{"compound": "reaction Ir(C2H4)2(acac)* → Ir(C2H4)2* + acac* on Ir(211) precovered with 1.6 acac per nm²", "system": "1.82 nm² cell, acac: acetylacetonate", "method": "RPBE//rev-vdW-DF2", "remark": "the layer has a lower arrangement that the search missed; the layer rearranges into a higher form than its reference, and a lower one may exist; the search may have missed a lower arrangement of the layer; DFT didn't follow the whole path; the reactant is unbound in this method, so this means little", "reaction barrier measured from the adsorbed reactant [eV]": 0.77}
{"compound": "bond-breaking step HCHO* → CH₂* + oxygen adatom on rhodium (111) with a preadsorbed PF₃ density of 3.0 nm⁻²", "system": "1.01 nm² of surface per periodic cell", "method": "RPBE//rev-vdW-DF2", "reaction barrier measured from the adsorbed reactant [eV]": 1.13, "reverse activation barrier from the separately adsorbed products [eV]": 1.25, "transition-state energy relative to that on the clean surface, both referenced to the gas phase [eV]": 0.07}